{"compound": "NaAgHgBr4", "space_group": "Imma, #74", "method": "r²SCAN+rVV10", "energy spacing of the two uppermost valence bands [eV]": 0.00}
{"compound": "LiSbSiO5", "space_group": "C2/c, #15", "method": "r²SCAN", "energy spacing of the two uppermost valence bands [eV]": 0.27}
{"compound": "ZnTa4Te4Se4", "space_group": "F-43m, #216", "method": "r²SCAN+rVV10", "energy spacing of the two uppermost valence bands [eV]": 0.00}
{"compound": "La2InAlO6", "space_group": "P21/c", "method": "r²SCAN", "energy spacing of the two uppermost valence bands [eV]": 0.00}
{"compound": "Te17Se12", "space_group": "P1, #1", "method": "r²SCAN+rVV10", "energy spacing of the two uppermost valence bands [eV]": 0.11}
{"compound": "CaHgBr2", "space_group": "R-3m", "method": "r²SCAN+rVV10", "energy spacing of the two uppermost valence bands [eV]": 2.29}
{"compound": "Zr2ON2", "space_group": "P1, #1", "method": "r²SCAN", "energy spacing of the two uppermost valence bands [eV]": 0.13}
{"compound": "C20H20N4", "space_group": "P-1, #2", "method": "r²SCAN+rVV10", "energy spacing of the two uppermost valence bands [eV]": 0.00}
{"compound": "LiTlZrCl6", "space_group": "P-31c, #163", "method": "r²SCAN+rVV10", "energy spacing of the two uppermost valence bands [eV]": 0.51}
{"compound": "C12H15BN2", "space_group": "P21/m, #11", "method": "r²SCAN+rVV10", "energy spacing of the two uppermost valence bands [eV]": 0.08}
{"compound": "RbK2NaH4", "space_group": "Cmcm, #63", "method": "r²SCAN", "energy spacing of the two uppermost valence bands [eV]": 0.00}
{"compound": "Ag2Al2TeSe3", "space_group": "C2, #5", "method": "r²SCAN+rVV10", "energy spacing of the two uppermost valence bands [eV]": 0.15}
{"compound": "InI2", "space_group": "Pnna, #52", "method": "r²SCAN+rVV10", "energy spacing of the two uppermost valence bands [eV]": 0.00}
{"compound": "CaReO3", "space_group": "Imm2, #44", "method": "r²SCAN", "energy spacing of the two uppermost valence bands [eV]": 0.13}
{"compound": "Ba3Si6O9N4", "space_group": "P3", "method": "r²SCAN", "energy spacing of the two uppermost valence bands [eV]": 0.16}
{"compound": "Ag4BeF6", "space_group": "Cc, #9", "method": "r²SCAN", "energy spacing of the two uppermost valence bands [eV]": 0.00}
{"compound": "BaLa2BeO5", "space_group": "P21/c, #14", "method": "r²SCAN", "energy spacing of the two uppermost valence bands [eV]": 0.05}
{"compound": "NaSrSb", "space_group": "P-62m", "method": "r²SCAN+rVV10", "energy spacing of the two uppermost valence bands [eV]": 0.09}
{"compound": "Na2CdCl4", "space_group": "Pbam, #55", "method": "r²SCAN", "energy spacing of the two uppermost valence bands [eV]": 0.00}
{"compound": "CuMg2AlSe4", "space_group": "I-42m, #121", "method": "r²SCAN", "energy spacing of the two uppermost valence bands [eV]": 0.03}
{"compound": "BaCa2Si3O9", "space_group": "P-1, #2", "method": "r²SCAN", "energy spacing of the two uppermost valence bands [eV]": 0.34}
{"compound": "Ra2BiNbO6", "space_group": "R-3, #148", "method": "r²SCAN", "energy spacing of the two uppermost valence bands [eV]": 1.55}
{"compound": "LuCu2ScO2Se2", "space_group": "P4mm, #99", "method": "r²SCAN", "energy spacing of the two uppermost valence bands [eV]": 0.00}
{"compound": "Rb2PbTh2Te6", "space_group": "C2/m, #12", "method": "r²SCAN+rVV10", "energy spacing of the two uppermost valence bands [eV]": 0.12}
{"compound": "BaSrCr2O8", "space_group": "R-3, #148", "method": "r²SCAN", "energy spacing of the two uppermost valence bands [eV]": 0.00}
{"compound": "KTbP4O12", "space_group": "P21, #4", "method": "r²SCAN", "energy spacing of the two uppermost valence bands [eV]": 0.00}
{"compound": "C13H17ClN2O", "space_group": "P-1, #2", "method": "r²SCAN+rVV10", "energy spacing of the two uppermost valence bands [eV]": 0.06}
{"compound": "BaSO4", "space_group": "Cmcm, #63", "method": "r²SCAN", "energy spacing of the two uppermost valence bands [eV]": 0.00}
{"compound": "C13H11NO", "space_group": "P-1, #2", "method": "r²SCAN+rVV10", "energy spacing of the two uppermost valence bands [eV]": 0.03}
{"compound": "C11H14Cl3NO3", "space_group": "P21, #4", "method": "r²SCAN+rVV10", "energy spacing of the two uppermost valence bands [eV]": 0.00}
{"compound": "CaAlSiN3", "space_group": "P21", "method": "r²SCAN", "energy spacing of the two uppermost valence bands [eV]": 0.44}
{"compound": "C12H17Cl2NO4", "space_group": "P-1, #2", "method": "r²SCAN+rVV10", "energy spacing of the two uppermost valence bands [eV]": 0.05}